## As dangling bond (backed by one Al, one Ga and one In) with added SH near the interface of Al2O3 on As-terminated In0.5Ga0.5As(001), 1.1 Å into the In0.5Ga0.5As from interface 1, the upper As-terminated (001) face of In0.5Ga0.5As against Al2O3
r²SCAN results
remark: one site in one model; the site was built around H, so may be tight; a lower structure may be missing; the passivant doesn't stay bonded at the defect; the defect moves or rebonds away from this site; not checked against measurements
passivation reaction energy (negative if exothermic) exchanging atoms with orthorhombic S8 and H2 molecules (Fermi level at mid-gap of In0.5Ga0.5As): -0.78 eV
passivation reaction energy (negative if exothermic) from H2S, releasing 1/2 H2 (Fermi level at mid-gap of In0.5Ga0.5As): -0.49 eV

## (11$\bar{2}$0) facet of α-AlF$_3$, reaction Al* + 3 F* + 2 CO(g) → Al vacancy + AlF3(CO)2(g) at a top Al atom (originally bonded to 5 F), 1.39 nm² cell
HSE06-D3(BJ)//r²SCAN+rVV10 results
remark: not checked against measurements
overall reaction energy per atom removed: 2.84 eV

## splitting of surface-bound SiH$_2$Cl$_2$ into surface-bound SiHCl$_2$ and H on the Co/Si-terminated (100) face of CoSi already carrying 13.7 adsorbed silicon atoms per square nanometer, 1.17 nm² cell
r²SCAN+rVV10//rev-vdW-DF2 results
remark: the same calculation in rev-vdW-DF2 missed its lab check on clean surfaces' barriers; the slab's lower magnetic state isn't used; it binds differently on the clean surface
energy of the transition state less that on the clean surface, both relative to the gas: 1.63 eV

## vapor-phase conversion of RuCl4 into Ru(NH2)2Cl4 via N2H4 oxidative addition
ωB97X-D3(BJ) results
N-N distance (reacting bond in the second reactant): 1.42 Å
N-N Mayer bond order (reacting bond in the second reactant): 1.08
Hirshfeld charge on the N at the reaction site in the second reactant: -0.23 e

## hydroxylated monoclinic HfO2(-111), with 2.3 terminal OH and 2.3 bridging OH per nm², band of the antisymmetric deformation of CH3 bonded to Al (2 modes per cell) at the reacting site after the step O-H* + AlMe3 → O-AlMe2* + CH4, 1.3 nm² cell
r²SCAN+rVV10 results
remark: not checked against measurements; the product may have lower forms
infrared intensity (per cell, field normal to the surface): 0.5 km/mol

## a single Ru adatom at a B step (with a triangular microfacet) of Pd(111)
transition-state theory on RPBE with PBEsol's prefactor results
remark: the same calculation in r2SCAN+rVV10 missed its lab check on barriers; the adatom is metastable, as it's lower once it enters or rearranges the surface; the slab's magnetism may be an artefact
rate per path of hopping along the step's foot (25 °C): 19000 s⁻¹
rate per path of hopping along the step's foot (100 °C): 800000 s⁻¹
rate per path of hopping along the step's foot (250 °C): 5.8e+07 s⁻¹
rate per path of hopping along the step's foot (400 °C): 6.2e+08 s⁻¹

## electron-induced fragmentation of a free Sc(OAc)$_3$ molecule into Sc(OAc)$_2$ + OAc⁺ + 2e⁻ with the ion in a rearranged structure
PBE0-D3(BJ)//ωB97X-D3(BJ) results
remark: not checked against measurements
thermochemical threshold energy at 0 K: 13.39 eV

## reaction Si(SiH$_3$)F$_2$-SiH$_3$ + H2O (Si-Si cleavage, aqueous, Si cluster model), 6 further explicit waters, in pure water, an alternative to the lowest path found, associative path
PBE0-D3(BJ)/SMD//B3LYP-D4 results
remark: this method missed its lab check
Gibbs energy barrier at 25 °C (largest rise from the reactants or any minimum reached first): 69.2 kJ/mol

## hydroxylated α-cristobalite SiO$_2$(101) (single silanols, 4.9 OH/nm²), gain peak (mostly the C-H stretch of CH3 bonded to N) in the infrared difference spectrum (after less before, reacting groups only, field normal to the surface, 20 cm-1 line width) of the step Zr-O-H* + Hf(NMe2)4 → Zr-O-Hf(NMe2)3* + HNMe2 (earlier: ZrCl4 binds at O-H and loses Cl as HCl, then H2O replaces the grafted group's Cl with OH, releasing HCl (three times)), 1.6 nm² cell
r²SCAN+rVV10 results
remark: not checked against measurements; the product may have lower forms
infrared intensity gained (per cell, as that of one line of the same height): 22 km/mol

## reaction Ru(C2H5)Cp(CO)2(g) + 14 H2O(g) → Ru(s) + 7 CO2(g) + 2 CO(g) + 19 H2(g)
optB88-vdW//rev-vdW-DF2 results
remark: this method missed its lab check, putting depositions too far uphill
electronic reaction energy: 7.42 eV
reaction free energy with each gas at 1 bar (200 °C): -2.89 eV
reaction free energy with each gas at 1 bar (300 °C): -4.32 eV
reaction free energy with each gas at 1 bar (400 °C): -5.79 eV

## Ca-doped polar orthorhombic HfO$_2$ (Pca2₁) with Ca on 6.25% of cation sites and charge-compensating vacancies on 3.12% of O sites, (001) film at +2% biaxial strain, one quasi-random Hf30Ca2O62 cell, uniform polarization reversal with oxygen crossing the cation planes, through Pbcm
r²SCAN+rVV10 results
remark: this method missed its lab check; real films switch at far lower fields
intrinsic coercive field from the path's steepest slope (forward): 18.1 MV/cm
intrinsic coercive field from the path's steepest slope (backward): 18.2 MV/cm

## Sc-doped polar orthorhombic Hf$_{0.5}$Zr$_{0.5}$O$_2$ (Pca2₁) with Sc on 12.5% of cation sites and charge-compensating vacancies on 3.12% of O sites, (001) film at +2% biaxial strain, one quasi-random Hf14Zr14Sc4O62 cell, uniform polarization reversal through the tetragonal structure
LDA results
remark: the same calculation in r2SCAN+rVV10 missed its lab check; the tetragonal structure is distorted; real films switch at far lower fields
intrinsic coercive field from the path's steepest slope (forward): 6.9 MV/cm
intrinsic coercive field from the path's steepest slope (backward): 5.4 MV/cm

## indium gallium oxide (amorphous, 2 In per 1 Ga), O atom (bonded to 3 In and 1 Ga; 3.87 Å from the defect) at interstitial H (charge +1; as a hydroxyl; nearest metals In at 2.5 Å, In at 2.5 Å, In at 2.8 Å, In at 3.0 Å and In at 3.1 Å)
HSE06 on r²SCAN geometries results
remark: such values missed their lab check; a learned potential made the glass
quadrupole coupling C_Q of ¹⁷O: 1.73 MHz

## w-AlN, Li$_\text{Al}$-Zn$_\text{Al}$ associate, charge 0, spin 3/2, about Cs symmetry
DD-PBE0 on HSE06 geometries results
net spin on all the Al atoms: 0.01 electrons
net spin on all the Li atoms: 0.11 electrons
net spin on all the N atoms: 2.84 electrons
net spin on all the Zn atoms: 0.04 electrons

## Al(CH$_3$)$_3$ adsorbed on the CH$_3$-precovered Al-terminated Al$_3$Ti(110) surface (8.6 CH$_3$/nm²), 1.4 nm² cell
rev-vdW-DF2 results
remark: the surface itself rearranges; the layer rearranges into a lower form than its reference; an adsorbed state may be short-lived; it may split as it lands; the layer has a lower arrangement that the search missed; the layer is metastable
work function change on adsorption: 0.25 eV
highest harmonic wavenumber of the adsorbate: 2999 cm-1

## hydroxylated α-Al2O3(0001), with 15.3 bridging OH per nm², C atom (in C10H14IrO4; bonded to 3 H and C; C-C 1.50 Å; one of 2 alike) of the adsorbed product of the step O-H* + Ir(acac)3 → O-Ir(acac)2* + Hacac, coverage 0.73 per nm²
r²SCAN on r²SCAN+rVV10 geometries results
remark: the product may have lower forms
Bader charge of C (ground state): -0.01 e
Bader charge of C (with the core hole, counting its charge): -1.13 e
adsorbate's gain of Bader electrons with the core hole (which overstates the charge transfer): 0.15

## a single Zr adatom on bare θ-TaN(0001), ending in Ta
RPBE results
remark: the same calculation in r2SCAN+rVV10 missed its lab check on barriers
hopping diffusion barrier in the easiest direction: 0.203 eV

## Ru/o-Hf$_{0.5}$Zr$_{0.5}$O$_2$/Ru stack in short circuit ((111)-oriented Pca2_1 film, (0001)-oriented metal), 6 cation planes thick, ordered alloy, hcp Ru strained to fit the film, abrupt single-domain model, polarization counted from cubic fluorite, with Mo in place of the metal of the electrode's first plane at its top interface, polarized away from the top interface, planes counted from the interface that the polarization points away from
r²SCAN+rVV10 results
remark: not checked against measurements
mean cation Bader charge in cation plane 1: 2.51 e
mean cation Bader charge in cation plane 2: 2.67 e
mean cation Bader charge in cation plane 3: 2.67 e
mean cation Bader charge in cation plane 4: 2.67 e
mean cation Bader charge in cation plane 5: 2.67 e
mean cation Bader charge in cation plane 6: 2.50 e

## TiO2 (P42/mnm), cleavage on the (101) plane, rutile-type structure, cut between atomic planes 0.97 Å apart, with O outermost on both sides
r²SCAN results
density of broken bonds: 15.9 per nm²
longitudinal elastic stiffness along the plane's normal: 458 GPa

## amorphous ZrO2 on amorphous Al2O3, O atom (bonded to 4 Zr at 2.18 to 2.44 Å; 4.6 Å from the defect's centre; 5.4 Å into the amorphous ZrO2 from the other interface) at an O vacancy (charge +1; spin moment 1 μB; 5.6 Å into the amorphous ZrO2 from the interface) in a stack
HSE06 ΔSCF results
remark: atoms' shifts narrowly missed their lab check; one small model of the interface; the mean of any spin-split line; includes a wider rearrangement of the stack
core-level O 1s binding-energy shift (relative to the mean line inside the amorphous ZrO2 without the defect): 0.05 eV

## non-crystalline InGaZnO$_4$ formed by cooling at 3 kelvin per picosecond, O atom (bonded to 2 In and 1 Zn; 3.92 Å from the defect) at an O vacancy with one H 3.6 Å away (charge -1; as H on metal; the missing O was bonded to 2 In and 1 Zn; the metals nearest to the vacant site are Zn at 1.4 Å, Ga at 1.5 Å, In at 2.4 Å, Zn at 2.9 Å and Zn at 3.5 Å)
LAK on r²SCAN geometries results
remark: such values missed their lab check; a learned potential made the glass; metals trap two of the electrons, and in HSE06 such forms are almost never as stable as charge +1
quadrupole coupling C_Q of ¹⁷O: 4.20 MHz

## amorphous In-Ga-Zn oxide (In:Ga:Zn = 2:3:1), O atom (bonded to 1 In, 1 Ga and 1 Zn; 3.28 Å from the defect) at an O vacancy with one H 3.9 Å away (charge -1; as H on metal; the missing O was bonded to 1 In, 2 Ga and 1 Zn; the metals nearest to the vacant site are Zn at 1.5 Å, Ga at 1.8 Å, Ga at 2.1 Å, Zn at 2.6 Å and In at 3.6 Å)
r²SCAN results
remark: not checked against measurements; a learned potential made the glass; metals trap two of the electrons, and in HSE06 such forms are almost never as stable as charge +1; without the cell's charged background, about 0.2 eV higher per unit of positive charge; with the core hole its sign may differ
initial-state O 1s binding-energy shift (relative to its element's mean in the defect-free film): -0.09 eV
initial-state O 1s binding-energy shift (relative to the same atom without the defect): -0.26 eV

## CdF$_2$(111) surface, reaction Cd* + F* + HBr(g) → CdBr* + HF(g) at a top Cd atom (originally bonded to 7 F), 1.50 nm² cell
rev-vdW-DF2//r²SCAN+rVV10 results
remark: not checked against measurements
reaction energy of the ligand's uptake: -0.98 eV

## GaN(0001) with three F for every four top Ga atoms, ligand transfer F* + SiHCl(CH3)2 → Cl* + SiHF(CH3)2, which hands Cl to a top Ga atom (originally bonded to 3 N and 3 F), 1.40 nm² cell
rev-vdW-DF2//r²SCAN+rVV10 results
remark: not checked against measurements; other bonds change too; the polar slab has an unscreened field
reaction energy (from the separated reactants to the separated products): -0.60 eV
desorption energy of the gaseous product: 0.99 eV